Simulation summary

GGA-PBEsol predicts that Ca3GeO [Imma] has a lowest ω_opt(Γ) (< 0 if imaginary) of 11.19 1/cm. HSE gives cubic Cu1 Ni1 Sb1 [F-43m, no. 216] a bulk modulus K of 121 GPa.